Computed values

SCAN+rVV10 gives CuAgAl₂O₄ (R3̄m) (m/n superlattice, m = 2, n = 2) (remark: doubtful: it includes the strain energy of another functional's geometry) a formation energy of -2.3 eV atom⁻¹.
vdW-DF-cx predicts that Ca₂AgMg (P2₁/m) has a formation energy of -0.2 eV atom⁻¹.
AM05 predicts that Nb₅Pd (P4/mmm) has a formation energy of -0.1 eV atom⁻¹.
optPBE-vdW predicts that Ba₂H₂O₂BrCl (P3m1) (m/n superlattice, m = 1, n = 1) has an electron band mass of 0.41 m_0.
r2SCAN+D3(BJ) gives In₂AlGaSe₆ (R3m) (m/n superlattice, m = 1, n = 1) a crystal density of 5.231 g/cc, a mean NN distance of 2.488 Å, an a of 3.917 Å, a lattice constant c of 57.34 Å, an average bond length from Ga to its 4 closest atoms of 2.452 Å and an average bond length from Al to its 4 closest atoms of 2.431 Å.
PBEsol+DMFT gives Ti4GeB2P (P-6m2) a long-time d-shell moment in the paramagnet (maximum over sites) of 0.097 μ_B, a max. d-shell μ_inst of 1.557 μ_B and a mass enhancement factor of 1.094.
HSE06@PBE gives a freestanding sheet of ordered AgBr₀.₅I₀.₅ (double layer, interlayer rotation 180°, I at the Br top site) (remark: doubtful) an ionization energy of 6.8 eV.
PBEsol gives Ni₅CuSb₂ (R3̄m) a formation energy of -0.1 eV atom⁻¹.
HSE06+BSE gives InVO4 (I41/a) a binding energy E_b of the lowest-energy direct exciton of 0.509 eV, a reflectivity R(λ = 589 nm) of 17.41 % and a 589 nm refractive index of 2.432.
HSE06 predicts that Au₂InSn (P6̄m2) (m/n superlattice, m = 1, n = 1) has a volume of 23 A^3/atom.
WC gives ZnInPO (Pmc2₁) (remark: doubtful: it includes the strain energy of another functional's geometry) a formation energy of -0.7 eV atom⁻¹.
sX-LDA gives a freestanding sheet of Te₂As₂S (bilayer, 0° twist, Te atop S) an ionization energy of 5.2 eV.